Calculations on the reaction O-[C3H9Si]* + Hf(NO3)4 → O-Hf(NO3)3* + [C3H9Si]NO3 at a full inhibitor layer of (dimethylamino)trimethylsilane (bound by SiMe3(NMe2) + H* → SiC3H9* + C2H7N; 2.5 per nm²), less one molecule per cell, on a-HfO₂ with a surface OH coverage of 6.7 per nm² (1.19 nm² slab cell, gas phase at 10 Pa) with transition-state theory on r2SCAN+rVV10 (remark: not checked against measurements; one patch of a glass that a learned potential made; with estimated vibrations) yield a log10 of the net rate per site in s⁻¹ at 150 °C, ignoring competing reactions of -11.5, a log10 of the net rate per site in s⁻¹ at 250 °C, ignoring competing reactions of -6.8 and a log10 of the net rate per site in s⁻¹ at 350 °C, ignoring competing reactions of -3.8.